Calculations on O on C's site near the interface of nitrided SiO2 on the polar faces of 4H-SiC (3.3 Å into 4H-SiC from interface 1, Si face (0001) of 4H-SiC against nitrided SiO₂) with TASK (remark: one site in one model; the same calculation in HSE06 missed its lab check) yield a position of the +2/+1 charge transition level relative to the valence-band maximum of 4H-SiC of 1.74 eV and a position of the +1/0 charge transition level relative to the valence-band maximum of 4H-SiC of 2.15 eV.